Computed values

aqueous SiH3-NHSiH3, before any attack on the bond shown by the dash by B3LYP-D4/C-PCM => Si-N distance (bond to the leaving group) 1.728 Å
amorphous SiO2 functionalized with Si-CH3 at 4.1 groups per nm², etch step (*O)2Si(CH3)2 + HCl(g) → (*O)2SiCl(CH3) + CH4(g) (HCl replacing CH3), site: Si, initial bonds: O 1.64 Å, O 1.65 Å, C 1.84 Å, C 1.85 Å, bond broken: 1.84 Å, cell area: 1.45 nm² by r2SCAN+rVV10 (remark: may include the release of crowding strain; one patch of a glass that a learned potential made; one site of one small amorphous model) => highest occupied level of the slab (after the step, with any gaseous product gone, relative to vacuum) -7.52 eV, lowest unoccupied level of the slab (after the step, with any gaseous product gone, relative to vacuum) -1.13 eV, change in the cell's outward dipole (after the step, with any gaseous product gone, from the surface before the step) -0.01 e Å
reaction Ti(CH3CH(CH3)O)2(NH3)* → Ti(CH3CH(CH3)O)2(NH2)* + H* on N/Ti-terminated TiN(100) by rev-vdW-DF2 (remark: the barrier may be too low, as DFT didn't follow the whole path) => N-H distance in the transition state (breaking bond) 1.37 Å, magnitude of the transition state's imaginary frequency (rigid slab) 1154 cm-1, net Bader charge on the adsorbate in the transition state -0.21 e, zero-point correction to the forward barrier -0.15 eV
ferroelectric lithium metatantalate (R3c), Sb substituting for Li (SbLi) by r²SCAN => distance from the Sb atom to its nearest neighbour, O (charge +4) 1.96 Å, displacement of the Sb atom from the lattice site (charge +4) 0.15 Å, distance from the Sb atom to its nearest neighbour, O (charge +2) 2.22 Å, displacement of the Sb atom from the lattice site (charge +2) 0.14 Å
alpha-aluminum(III) oxide (R-3c), Sn substituting for Al (SnAl), charge state -1, free-carrier scattering neglected, defect concentration 1 × 10²⁰ cm⁻³, directionally averaged by PBEsol (partly with r2SCAN force constants) + T-matrix and Boltzmann transport (remark: the same calculation in r2SCAN missed its lab check on dopants that give free carriers; may not be converged in the phonon mesh) => lattice thermal conductivity at 300 K (with only the defect's mass change) 28.1 W/(m K)
diamond cubic Si (Fd-3m), Mo on Si's site, charge -1, spin 1/2, about D2d symmetry, nucleus: Si with 4 Si at 2.35 to 2.36 Å, 3.87 Å from the atom with the most spin, mean of 8 alike by PBEsol on HSE06 geometries => net spin on the atom (in its Voronoi cell) 0.005 electrons
amorphous InGaZnO4 (cooled at 3 K/ps), Zn atom (bonded to 5 O at 1.97 to 2.12 Å), defect-free, quenched sample 1 by HSE06 on r2SCAN geometries (remark: such values missed their lab check; a learned potential made the glass) => quadrupole coupling C_Q of ⁶⁷Zn 18.7 MHz
β-Si3N4(0001) (6.0 NH2/nm², 6.0 NH/nm²), C atom (in C8H8O2Ru; bonded to H, 2 C and Ru; C-C 1.43 to 1.51 Å, C-Ru 2.23 Å; one of 2 alike) of the adsorbed product of the step Ru(chd)(CO)3 → Ru(chd)(CO)2* + CO (chd = 1,3-cyclohexadiene), coverage 0.67 × 10¹⁴ cm⁻² by PBEsol ΔSCF on r2SCAN+rVV10 geometries (remark: its lab check passed, but had no case like this; the product may have lower forms) => core-level C 1s binding energy (from the vacuum level of the adsorbate-free surface, calibrated to one measured line) 288.12 eV
Li2AgIn (F-43m) by r²SCAN (remark: not checked against measurements) => ballistic conductance per area (across the (001) plane) 0.774 ×10¹⁵ S/m², ballistic conductance per area (across the (110) plane) 0.752 ×10¹⁵ S/m², ballistic conductance per area (across the (111) plane) 0.775 ×10¹⁵ S/m², ballistic conductance per area (mean over all planes) 0.766 ×10¹⁵ S/m²
H2S adsorbed on the clean Ti(0001) surface, undissociated, 0.84 molecules/nm² by r2SCAN+rVV10 (remark: the slab's magnetism is unchecked; the slab's magnetism is probably much exaggerated; at best metastable, as a reacted form is lower in r2SCAN+rVV10) => work function change on adsorption -0.40 eV, magnitude of the adsorbate's Hirshfeld spin moment 0.13 μB
gas-phase electron–TeO2Br collision process yielding the TeO2⁺ fragment ion, a neutral Br atom and 2 free electrons by r2SCAN-D4//ωB97X-D3(BJ) (remark: not checked against measurements) => thermochemical threshold energy at 0 K 11.72 eV
gallium monoarsenide (F-43m), ordered substitutional alloy with Zn occupying 1/8 of the Ga sites, neutral Ga7ZnAs8 supercell, space group F-43m, uniaxial tension along [111], all other stress components relaxed by r²SCAN => transverse strain (along [1-10], at 15% tensile strain) -2.0 %, transverse strain (along [1-10], at 16.5% tensile strain) -2.0 %, transverse strain (along [1-10], at 17.5% tensile strain) -2.0 %, transverse strain (along [1-10], at 18.8% tensile strain) -2.0 %, transverse strain (along [1-10], at 20% tensile strain) -1.8 %
4H-SiC(0001), with one H on each top Si atom, after adsorbing 4.1 H per nm², simulation cell with a 0.98 nm² cross-section parallel to the surface by rev-vdW-DF2//r2SCAN+rVV10 (remark: a rebuilt layer, which a real surface needn't reach; on the hexagonally stacked one of this polytype's two terraces; r2SCAN+rVV10 missed its lab check on level shifts) => shift of the vacuum level from the unmodified surface (against the potential deep in the slab) -0.47 eV
gas-phase reaction InH2(OSiMe3) → InH + SiMe3(OH) by CCSD(T)//PBE0-D3(BJ) (remark: not checked against measurements) => activation enthalpy at 298 K (one step) 182.8 kJ/mol
Cl at the coincidence interface of Rh(111) with bcc Ta(110), one solute atom per 0.75 nm², matched at 6:5 surface cells, rotated by 19.5°, Ta strained by -0.4% and -2.4% by r²SCAN (remark: this method missed its lab check; an idealized interface, with no sites tried inside the Ta; the host has moments that may be an artifact; the conductor would break within itself first) => Rice-Wang change in the work of separation per solute atom (negative if embrittling) (solute on the Rh fracture surface) -4.16 eV, change in the work of separation per area (solute on the Rh fracture surface) -0.89 J/m²
amorphous In-Ga-Zn oxide (In:Ga:Zn = 1:2:1), Ga atom (bonded to 5 O; 2.93 Å from the defect) at interstitial H (charge -1; as a hydroxyl; nearest metals Ga at 2.5 Å, Ga at 2.6 Å, Ga at 2.6 Å, Ga at 2.6 Å and In at 2.6 Å) by r²SCAN (remark: not checked against measurements; a learned potential made the glass; metals trap two of the electrons, and in HSE06 such forms are almost never as stable as charge +1; without the cell's charged background, about 0.2 eV higher per unit of positive charge; with the core hole its sign may differ) => initial-state Ga 1s binding-energy shift (relative to its element's mean in the defect-free film) -0.22 eV, initial-state Ga 1s binding-energy shift (relative to the same atom without the defect) -0.02 eV
bare C54-phase TiSi2(001), C atom (bonded to H, 2 C and Ru; one of 4 alike) of intact adsorbed RuCp2, coverage 0.64 × 10¹⁴ cm⁻² by RPBE ΔSCF on r2SCAN+rVV10 geometries (remark: not checked against measurements; the thin slab distorts; the surface is metastable, as it has a lower form; partly dissociated, with a bond stretched by over 18%) => core-level C 1s binding-energy shift (relative to C bonded to H, 2 C and Ru in gaseous RuCp2, after adding the adsorbate-free surface's work function) -1.54 eV
one Ni adatom on free-standing monolayer 1H-MoS2 carrying a columnar O double substitution of S by r2SCAN+rVV10 (remark: not checked against measurements; assumes that the spin changes freely) => barrier to pass through the sheet from where it lands 3.53 eV
zirconium(IV) oxide (P42/nmc), tetragonal structure, in shear on (010) along [001], other stresses relaxed by r²SCAN (remark: not checked against measurements) => engineering shear strain at the peak stress 5.2 %
adsorbed SiClOH on Si-terminated Mo5Si3(110) by r2SCAN+rVV10//rev-vdW-DF2 (remark: the same calculation in rev-vdW-DF2 missed its lab check) => formation energy (against H2O(g), SiH4(g), HCl(g) and H2(g)) -2.74 eV
an O vacancy near the interface of HfO2/SiO2 on Si(110), 2.2 Å into the amorphous SiO2 from interface 2, the first interface of SiO2 with HfO2, at a site bonded to 1 Hf + 1 Si by HISS (remark: one site in one model; the same calculation in HSE06 missed its lab check) => effective correlation energy U (charge +1) 0.53 eV
gaseous Ta(NH2)⁻, quartet, anion of: amidotantalum by ωB97X-D3(BJ) => harmonic wavenumber (mode 1 of 6 in ascending order) 347 cm-1, harmonic wavenumber (mode 2 of 6 in ascending order) 451 cm-1, harmonic wavenumber (mode 3 of 6 in ascending order) 559 cm-1, harmonic wavenumber (mode 4 of 6 in ascending order) 1534 cm-1, harmonic wavenumber (mode 5 of 6 in ascending order) 3488 cm-1, harmonic wavenumber (mode 6 of 6 in ascending order) 3577 cm-1
Cu2O(100) with 5.6 bridging OH/nm² (model of native copper oxide), reaction O-H* + HfCp2Cl2 → O-Hf(C5H5)2Cl* + HCl (HfCp2Cl2 = dichlorobis(cyclopentadienyl)hafnium), 10 Pa gas pressure, 1.43 nm² cell by transition-state theory on r2SCAN+rVV10 (remark: not checked against measurements) => Arrhenius activation energy of desorption of the gaseous product (250 °C) 0.34 eV, log10 of the prefactor of desorption of the gaseous product in s⁻¹ (250 °C) 15.5, log10 of the rate constant of desorption of the gaseous product in s⁻¹ (250 °C) 12.2
clean Mo(110), reaction Mo(CO)6 → Mo(CO)6* (between the inhibitors) at a full inhibitor layer of butylamine (bound by BuNH2 → C4H10N* + ½ H2; 5.9 per nm²), less one molecule per cell,, 10 Pa gas pressure, 1.54 nm² cell by transition-state theory on rev-vdW-DF2//r2SCAN+rVV10 (remark: not checked against measurements; from a constrained structure, not a true saddle; its electronic state is in doubt; the top may be a constrained point on the way into the layer; with estimated vibrations) => Arrhenius activation energy of the reaction from the adsorbed state (250 °C) 1.69 eV, log10 of the rate constant of the reaction from the adsorbed state in s⁻¹ (250 °C) -6.9
periclase (magnesium monoxide), Re substituting for Mg (ReMg), using elemental reference phases for the atomic chemical potentials by rev-vdW-DF2 with HSE06 band edges (remark: not checked against measurements) => formation energy with Fermi level in mid gap 6.24 eV, most stable charge with Fermi level in mid gap 2 e
reaction NH* + O* → OH* + N* on Ni/Si-terminated NiSi(111) by harmonic transition-state theory on rev-vdW-DF2 (remark: this method missed its lab check on barriers; a much lower path may exist) => log10 of the forward rate constant in s⁻¹ (200 °C, per site at unit coverages) 0.8, log10 of the forward rate constant in s⁻¹ (300 °C, per site at unit coverages) 3.0, log10 of the forward rate constant in s⁻¹ (400 °C, per site at unit coverages) 4.5, log10 of the backward rate constant in s⁻¹ (300 °C, per site at unit coverages) 7.8
Bi2Hf (Pnnm), structure optimized with r2SCAN, axes chosen so that b > a > c by PBEsol (remark: without dispersion, so weakly bound layers or chains may lie too far apart) => ballistic conductance per area (across the (111) plane) 0.122 ×10¹⁵ S/m²
transition state of the gas-phase reaction HfCpCl3 + Si(CH3)(OSiH3)3 → Hf(CH3)CpCl2 + SiCl(OSiH3)3, singlet path; second reactant: a molecular model of a methyl; surface modeled: a low-k organosilicate by ωB97X-D3(BJ) (remark: another of the model's groups binds in the highest saddle, which may lie too low) => magnitude of the imaginary frequency 161 cm-1, Hf-Si distance (additional bond between the two reactants) 3.02 Å, Hf-Si Mayer bond order (additional bond between the two reactants) 0.13, Hf-O distance (additional bond between the two reactants) 2.27 Å, Hf-O Mayer bond order (additional bond between the two reactants) 0.31, total Hirshfeld charge on the first reactant's atoms 0.08 e
clean Pt(111), etch step CH3Cl(g) → CH3 (on 1 Pt) + Cl (on 3 Pt) (CH3Cl breaking its C-Cl bond), simulation cell with a 1.07 nm² cross-section parallel to the surface by transition-state theory on r2SCAN+rVV10 (remark: not checked against measurements; its electronic state is in doubt) => log10 of the rate of crossing the barrier in s⁻¹ (from the gas at 1 Torr, per free site, 25 °C) -8.2, log10 of the rate of crossing the barrier in s⁻¹ (from the gas at 1 Torr, per free site, 250 °C) -3.6, log10 of the rate of crossing the barrier in s⁻¹ (from the gas at 1 Torr, per free site, 600 °C) -1.0, log10 of the rate constant of crossing the barrier in s⁻¹ (from the adsorbed state, 25 °C) -8.1, log10 of the rate constant of crossing the barrier in s⁻¹ (from the adsorbed state, 250 °C) 0.6, log10 of the rate constant of crossing the barrier in s⁻¹ (from the adsorbed state, 600 °C) 5.3
gas-phase abstraction pathway from MoO2Br2 + H to MoO2Br + HBr by PBE0-D3(BJ)//ωB97X-D3(BJ) (remark: the same calculation in ωB97M-V missed its lab check on transition metals' reaction enthalpies) => reaction enthalpy at 298 K -5.4 kJ/mol
HCl* + O* → OH* + Cl* on TaSi2 (10-12), Si-terminated surface by optB88-vdW//rev-vdW-DF2 (remark: the same calculation in rev-vdW-DF2 missed its lab check; the surface itself rearranges) => activation barrier from the separately adsorbed reactants 0.23 eV
h-boron nitride (P63/mmc), interstitial Au atom (Au_{i}) by r2SCAN+rVV10 with HSE06 band edges (remark: a lower state may be missing) => zero phonon line (hole capture at charge 0) 3.16 eV, relaxation energy (hole capture at charge 0) 1.01 eV, mean phonon energy (hole capture at charge 0) 79 meV, classical barrier to nonradiative capture (hole capture at charge 0) 1.16 eV, emission width at 300 K (hole capture at charge 0) 0.70 eV